Computed values

r2SCAN+rVV10 run on Mn3Ni6Tl in I4/mmm finished: density = 9.23 g/cm³, energy above competing phases = 158 meV/atom, cohesive energy = 4.27 eV/atom, states at Fermi level = 0.62 per eV per atom
a fit to the RPA's screening (on r2SCAN's bands) run on hexagonal KBaAs (potassium barium arsenide) in P6₃/mmc, No. 194 finished: inverse range of the screening = 1.15 Å⁻¹
r2SCAN+U run on RbCrHfF7 in Amm2 finished: net magnetic moment = 0.00 μB/atom
r2SCAN run on tetragonal KNiCoTe₂ (potassium nickel cobalt telluride) in I4̄m2, No. 119 finished: volume = 24.4 Å³/atom
r2SCANh run on perovskite cesium calcium hydride finished: volume = 19.5 Å³/atom
HSE06 run on monoclinic KNaSi₂ (potassium sodium silicide) in C2/c, No. 15 finished: calculated least direct gap = 1.79 eV
r2SCAN with spin-orbit coupling in second variation run on Pb2MnTeO6 in Fm-3m finished: orbital moment of the most magnetic atom in r2SCAN = 0.001 μB
PBE run on hexagonal RbScO₂ (rubidium scandium oxide) in P6₃/mmc, No. 194 finished: density = 4.50 g/cm³, energy above competing phases = -7 meV/atom, cohesive energy = 5.43 eV/atom